Simulation summary

Formula & System & Method & Remark & Result \\
\hline
amorphous gallium-zinc oxide (1:2 Ga:Zn) & O atom (bonded to 3 Zn; 2.52 Å from the defect) at interstitial H (charge -1; as H on metal; nearest metals Ga at 1.6 Å, Zn at 1.7 Å, Zn at 2.8 Å, Ga at 3.1 Å and Zn at 3.4 Å) & LAK on r²SCAN geometries & such values missed their lab check; a learned potential made the glass; usually not the lowest form at this charge; includes a lasting rearrangement of the glass & quadrupole coupling C_Q of ¹⁷O 4.91 MHz \\
amorphous In-Ga-Zn oxide (In:Ga:Zn = 5:1:6) & O atom (bonded to 4 In; 2.89 Å from the defect) at interstitial H (charge -1; as a hydroxyl; nearest metals Zn at 2.4 Å, Zn at 2.4 Å, In at 2.6 Å, In at 2.7 Å and Ga at 3.1 Å) & r2SCAN meta-GGA & such values missed their lab check; a learned potential made the glass; it may ionize in a larger cell; metals trap two of the electrons, and in HSE06 such forms are almost never as stable as charge +1 & quadrupole coupling C_Q of ¹⁷O 2.64 MHz; field-gradient asymmetry η 0.58 \\
amorphous indium-gallium oxide (1:2 In:Ga) & O atom (bonded to 3 Ga; 3.80 Å from the defect) at interstitial H (charge -1; as a hydroxyl; nearest metals Ga at 2.4 Å, Ga at 2.6 Å, In at 2.7 Å, Ga at 2.9 Å and In at 2.9 Å) & LAK on r²SCAN geometries & such values missed their lab check; a learned potential made the glass; metals trap two of the electrons, and in HSE06 such forms are almost never as stable as charge +1; includes a lasting rearrangement of the glass & quadrupole coupling C_Q of ¹⁷O 4.30 MHz \\
amorphous indium-zinc oxide (1:1 In:Zn) & O atom (bonded to 1 In and 2 Zn; 2.89 Å from the defect) at an O vacancy (charge +2; the missing O was bonded to 4 In; nearest metals In at 2.6 Å, In at 2.7 Å, In at 2.7 Å, In at 2.8 Å and Zn at 3.4 Å) & LAK on r²SCAN geometries & such values missed their lab check; a learned potential made the glass; includes a lasting rearrangement of the glass & quadrupole coupling C_Q of ¹⁷O 4.32 MHz \\
amorphous gallium-zinc oxide (2:1 Ga:Zn) & O atom (bonded to 2 Ga and 1 Zn; to 2 Ga and 2 Zn without the defect; 3.65 Å from the defect) at interstitial H (charge +1; as a hydroxyl; nearest metals Ga at 2.3 Å, Zn at 2.6 Å, Zn at 2.6 Å, Ga at 3.1 Å and Zn at 3.1 Å) & r2SCAN meta-GGA & such values missed their lab check; a learned potential made the glass & quadrupole coupling C_Q of ¹⁷O -4.65 MHz; field-gradient asymmetry η 0.30 \\
amorphous In-Zn oxide (In:Zn = 2:1) & O atom (bonded to 2 In and 2 Zn; to 3 In and 2 Zn without the defect; 3.63 Å from the defect) at an O vacancy holding one H (charge -1; as H on metal; the missing O was bonded to 3 In; nearest metals In at 1.8 Å, In at 2.1 Å, In at 2.7 Å, In at 3.5 Å and In at 3.6 Å) & r2SCAN meta-GGA & such values missed their lab check; a learned potential made the glass; it may ionize in a larger cell; metals trap two of the electrons, and in HSE06 such forms are almost never as stable as charge +1; the sign means little, as η is near 1 & quadrupole coupling C_Q of ¹⁷O 2.03 MHz; field-gradient asymmetry η 0.97 \\
amorphous Ga-Zn oxide (Ga:Zn = 5:1) & O atom (bonded to 3 Ga; 2.59 Å from the defect) at an O vacancy holding two H (charge 0; as two H on metals; the missing O was bonded to 2 Ga and 1 Zn; nearest metals Ga at 1.7 Å, Ga at 1.9 Å, Zn at 2.0 Å, Ga at 3.0 Å and Ga at 3.2 Å) & LAK on r²SCAN geometries & such values missed their lab check; a learned potential made the glass & quadrupole coupling C_Q of ¹⁷O 5.85 MHz \\
amorphous In-Ga-Zn oxide (In:Ga:Zn = 1:4:1) & O atom (bonded to 3 Ga at 1.83 to 1.97 Å), defect-free, quenched sample 6 & HSE06 on r²SCAN geometries & such values missed their lab check; a learned potential made the glass & quadrupole coupling C_Q of ¹⁷O 5.98 MHz \\
amorphous InGaZnO4 of low density (5.53 g/cm³) & O atom (bonded to 1 In and 2 Ga; 2.86 Å from the defect) at an O vacancy with one H 3.2 Å away (charge -1; as H on metal; the missing O was bonded to 3 In and 1 Ga; the metals nearest to the vacant site are Zn at 1.4 Å, In at 1.8 Å, In at 2.3 Å, Ga at 3.0 Å and Ga at 3.5 Å) & r2SCAN meta-GGA & such values missed their lab check; a learned potential made the glass; metals trap two of the electrons, and in HSE06 such forms are almost never as stable as charge +1; includes a lasting rearrangement of the glass & quadrupole coupling C_Q of ¹⁷O 3.61 MHz; field-gradient asymmetry η 0.44 \\
amorphous In-Ga oxide (In:Ga = 1:5) & O atom (bonded to 1 In and 2 Ga; to 1 In and 3 Ga without the defect; 2.86 Å from the defect) at an O vacancy (charge 0; the missing O was bonded to 1 In and 2 Ga; nearest metals In at 1.8 Å, Ga at 1.8 Å, Ga at 3.0 Å, Ga at 3.1 Å and Ga at 3.5 Å) & HSE06 on r²SCAN geometries & such values missed their lab check; a learned potential made the glass & quadrupole coupling C_Q of ¹⁷O 3.11 MHz \\
amorphous 2:3:1 indium-gallium-zinc oxide & O atom (bonded to 1 In, 1 Ga and 1 Zn; 2.66 Å from the defect) at an O vacancy with one H 6.0 Å away (charge -1; as H on metal; the missing O was bonded to 1 In and 2 Ga; the metals nearest to the vacant site are In at 2.0 Å, Zn at 2.3 Å, Ga at 2.5 Å, Ga at 3.0 Å and In at 3.1 Å) & r2SCAN meta-GGA & such values missed their lab check; a learned potential made the glass; it may ionize in a larger cell; metals trap two of the electrons, and in HSE06 such forms are almost never as stable as charge +1 & quadrupole coupling C_Q of ¹⁷O 4.34 MHz; field-gradient asymmetry η 0.47 \\
glassy Ga2O3 & O atom (bonded to 3 Ga; 2.93 Å from the defect) at an O vacancy (charge 0; the missing O was bonded to 3 Ga; nearest metals Ga at 1.4 Å, Ga at 1.6 Å, Ga at 2.3 Å, Ga at 3.1 Å and Ga at 3.6 Å) & r2SCAN meta-GGA & such values missed their lab check; a learned potential made the glass & quadrupole coupling C_Q of ¹⁷O 6.38 MHz; field-gradient asymmetry η 0.64 \\
amorphous 2:1:3 indium-gallium-zinc oxide & O atom (bonded to 1 In, 1 Ga and 2 Zn; 2.73 Å from the defect) at an O vacancy (charge 0; the missing O was bonded to 2 In and 1 Zn; nearest metals In at 2.0 Å, Zn at 2.3 Å, In at 2.6 Å, Zn at 2.6 Å and In at 3.0 Å) & LAK on r²SCAN geometries & such values missed their lab check; a learned potential made the glass; it may ionize in a larger cell & quadrupole coupling C_Q of ¹⁷O -2.15 MHz \\
amorphous indium-zinc oxide (5:1 In:Zn) & O atom (of a hydroxyl; neighbours In at 2.13 Å (which has 6 O), In at 2.29 Å (5 O), In at 2.36 Å (6 O); H at 0.968 Å; 0.97 Å from the defect) at interstitial H (charge +1; as a hydroxyl; nearest metals In at 2.5 Å, In at 2.6 Å, In at 2.7 Å, In at 2.8 Å and In at 3.2 Å) & LAK on r²SCAN geometries & such values missed their lab check; a learned potential made the glass & quadrupole coupling C_Q of ¹⁷O -6.76 MHz; field-gradient asymmetry η 0.54 \\
glassy In2O3 & O atom (bonded to 4 In; 2.70 Å from the defect) at an O vacancy with one H 2.6 Å away (charge -1; as H on metal; the missing O was bonded to 4 In; the metals nearest to the vacant site are In at 1.8 Å, In at 2.1 Å, In at 2.3 Å, In at 3.0 Å and In at 3.9 Å) & r2SCAN meta-GGA & such values missed their lab check; a learned potential made the glass; it may ionize in a larger cell; metals trap two of the electrons, and in HSE06 such forms are almost never as stable as charge +1; the sign means little, as η is near 1 & quadrupole coupling C_Q of ¹⁷O 2.74 MHz; field-gradient asymmetry η 0.97 \\
amorphous gallium-zinc oxide (1:1 Ga:Zn) & O atom (bonded to 2 Ga and 1 Zn; 3.10 Å from the defect) (the higher in coupling of 2 such) at an O vacancy (charge 0; the missing O was bonded to 1 Ga and 3 Zn; nearest metals Zn at 1.4 Å, Zn at 1.8 Å, Zn at 2.1 Å, Ga at 2.2 Å and Ga at 3.5 Å) & LAK on r²SCAN geometries & such values missed their lab check; a learned potential made the glass & quadrupole coupling C_Q of ¹⁷O 4.96 MHz \\
amorphous indium-zinc oxide (1:2 In:Zn) & O atom (bonded to 2 In and 2 Zn at 2.08 to 2.20 Å), defect-free, quenched sample 6 & r2SCAN meta-GGA & such values missed their lab check; a learned potential made the glass & quadrupole coupling C_Q of ¹⁷O -2.76 MHz; field-gradient asymmetry η 0.29 \\
amorphous gallium-zinc oxide (1:5 Ga:Zn) & O atom (bonded to 4 Zn at 1.90 to 2.32 Å), defect-free, quenched sample 3 & HSE06 on r²SCAN geometries & such values missed their lab check; a learned potential made the glass & quadrupole coupling C_Q of ¹⁷O 2.99 MHz \\
amorphous 5:1:3 indium-gallium-zinc oxide & O atom (bonded to 3 In and 1 Zn at 2.04 to 2.27 Å), defect-free, quenched sample 6 & r2SCAN meta-GGA & such values missed their lab check; a learned potential made the glass & quadrupole coupling C_Q of ¹⁷O 1.78 MHz; field-gradient asymmetry η 0.24 \\
amorphous 3:1:1 indium-gallium-zinc oxide & O atom (bonded to 3 In and 1 Ga; to 2 In and 1 Ga without the defect; 3.04 Å from the defect) at an O vacancy holding one H (charge -1; as H on metal; the missing O was bonded to 2 In and 2 Zn; nearest metals Zn at 1.7 Å, Zn at 1.9 Å, In at 2.4 Å, Zn at 2.5 Å and Ga at 3.2 Å) & r2SCAN meta-GGA & such values missed their lab check; a learned potential made the glass; it may ionize in a larger cell; metals trap two of the electrons, and in HSE06 such forms are almost never as stable as charge +1; includes a lasting rearrangement of the glass & quadrupole coupling C_Q of ¹⁷O 3.68 MHz; field-gradient asymmetry η 0.53 \\
amorphous In-Ga-Zn oxide (In:Ga:Zn = 10:1:1) & O atom (bonded to 4 In; 3.15 Å from the defect) at interstitial H (charge -1; as a hydroxyl; nearest metals In at 2.6 Å, In at 2.6 Å, In at 2.7 Å, In at 2.8 Å and In at 3.1 Å) & r2SCAN meta-GGA & such values missed their lab check; a learned potential made the glass; it may ionize in a larger cell; metals trap two of the electrons, and in HSE06 such forms are almost never as stable as charge +1 & quadrupole coupling C_Q of ¹⁷O 3.15 MHz; field-gradient asymmetry η 0.83 \\
amorphous indium-gallium oxide (3:1 In:Ga) & O atom (bonded to 3 In and 1 Ga at 2.10 to 2.25 Å), defect-free, quenched sample 8 & r2SCAN meta-GGA & such values missed their lab check; a learned potential made the glass & quadrupole coupling C_Q of ¹⁷O 1.93 MHz; field-gradient asymmetry η 0.36 \\
amorphous 1:2:1 indium-gallium-zinc oxide & O atom (of a hydroxyl; neighbours Ga at 1.88 Å (which has 5 O), Ga at 1.98 Å (5 O); H at 0.969 Å; 0.97 Å from the defect) at interstitial H (charge -1; as a hydroxyl; nearest metals Ga at 2.3 Å, Ga at 2.3 Å, Zn at 2.8 Å, Zn at 3.0 Å and In at 3.0 Å) & r2SCAN meta-GGA & such values missed their lab check; a learned potential made the glass; metals trap two of the electrons, and in HSE06 such forms are almost never as stable as charge +1; includes a lasting rearrangement of the glass; the sign means little, as η is near 1 & quadrupole coupling C_Q of ¹⁷O 6.63 MHz; field-gradient asymmetry η 0.86 \\
amorphous 1:3:6 indium-gallium-zinc oxide & O atom (bonded to 2 In and 2 Zn at 2.03 to 2.20 Å), defect-free, quenched sample 5 & r2SCAN meta-GGA & such values missed their lab check; a learned potential made the glass & quadrupole coupling C_Q of ¹⁷O -3.13 MHz; field-gradient asymmetry η 0.26 \\
amorphous 1:1:4 indium-gallium-zinc oxide & O atom (bonded to 1 In, 1 Ga and 1 Zn at 1.81 to 2.13 Å), defect-free, quenched sample 5 & r2SCAN meta-GGA & such values missed their lab check; a learned potential made the glass & quadrupole coupling C_Q of ¹⁷O 4.80 MHz; field-gradient asymmetry η 0.39 \\
amorphous 2:1:2 indium-gallium-zinc oxide & O atom (bonded to 2 In, 1 Ga and 1 Zn; 2.84 Å from the defect) at an O vacancy holding two H (charge 0; as two H on metals; the missing O was bonded to 3 In and 1 Zn; nearest metals In at 2.0 Å, Zn at 2.1 Å, In at 2.2 Å, In at 2.3 Å and Zn at 3.6 Å) & r2SCAN meta-GGA & such values missed their lab check; a learned potential made the glass & quadrupole coupling C_Q of ¹⁷O -3.63 MHz; field-gradient asymmetry η 0.78 \\
amorphous indium-gallium oxide (2:1 In:Ga) & O atom (bonded to 1 In and 2 Ga; 2.58 Å from the defect) at interstitial H (charge -1; as H on metal; nearest metals In at 1.7 Å, Ga at 2.6 Å, In at 2.8 Å, In at 3.0 Å and In at 3.4 Å) & HSE06 on r²SCAN geometries & such values missed their lab check; a learned potential made the glass; usually not the lowest form at this charge; includes a lasting rearrangement of the glass & quadrupole coupling C_Q of ¹⁷O 5.90 MHz \\
amorphous 4:1:1 indium-gallium-zinc oxide & O atom (bonded to 4 In; 2.85 Å from the defect) at an O vacancy holding one H (charge +1; as H on metal; the missing O was bonded to 3 In; nearest metals In at 2.1 Å, In at 2.3 Å, In at 2.5 Å, In at 3.1 Å and In at 3.2 Å) & r2SCAN meta-GGA & such values missed their lab check; a learned potential made the glass & quadrupole coupling C_Q of ¹⁷O 2.19 MHz; field-gradient asymmetry η 0.81 \\
amorphous 1:3:2 indium-gallium-zinc oxide & O atom (bonded to 3 Ga; 3.17 Å from the defect) at an O vacancy holding one H (charge -1; as H on metal; the missing O was bonded to 2 Ga and 1 Zn; nearest metals Ga at 1.5 Å, Ga at 1.7 Å, Zn at 2.3 Å, Ga at 3.2 Å and Ga at 3.3 Å) & r2SCAN meta-GGA & such values missed their lab check; a learned potential made the glass; metals trap two of the electrons, and in HSE06 such forms are almost never as stable as charge +1 & quadrupole coupling C_Q of ¹⁷O 4.67 MHz; field-gradient asymmetry η 0.36 \\
amorphous In-Ga-Zn oxide (In:Ga:Zn = 2:1:1) & O atom (bonded to 1 Ga and 2 Zn; 3.40 Å from the defect) at interstitial H (charge -1; as a hydroxyl; nearest metals Zn at 2.6 Å, In at 2.7 Å, In at 3.0 Å, In at 3.1 Å and In at 3.1 Å) & r2SCAN meta-GGA & such values missed their lab check; a learned potential made the glass; metals trap two of the electrons, and in HSE06 such forms are almost never as stable as charge +1; includes a lasting rearrangement of the glass & quadrupole coupling C_Q of ¹⁷O 5.32 MHz; field-gradient asymmetry η 0.37 \\
amorphous In-Zn oxide (In:Zn = 1:5) & O atom (bonded to 4 Zn; 2.66 Å from the defect) at interstitial H (charge -1; as a hydroxyl; nearest metals Zn at 2.4 Å, Zn at 2.4 Å, Zn at 2.5 Å, Zn at 2.6 Å and Zn at 2.6 Å) & r2SCAN meta-GGA & such values missed their lab check; a learned potential made the glass; it may ionize in a larger cell; metals trap two of the electrons, and in HSE06 such forms are almost never as stable as charge +1; includes a lasting rearrangement of the glass & quadrupole coupling C_Q of ¹⁷O -1.69 MHz; field-gradient asymmetry η 0.87 \\
amorphous 3:2:1 indium-gallium-zinc oxide & O atom (bonded to 1 Ga and 2 Zn; 3.56 Å from the defect) at interstitial H (charge -1; as H on metal; nearest metals In at 1.8 Å, In at 1.9 Å, Zn at 3.0 Å, In at 3.2 Å and Ga at 3.2 Å) & LAK on r²SCAN geometries & such values missed their lab check; a learned potential made the glass; usually not the lowest form at this charge; includes a lasting rearrangement of the glass & quadrupole coupling C_Q of ¹⁷O 4.26 MHz \\